Computed values

According to r²SCAN+rVV10, NaLaSe4 [P4/nbm] has a density of 5.16 g/cm³, an energy above competing phases of 14 meV/atom and a cohesive energy of 4.04 eV/atom.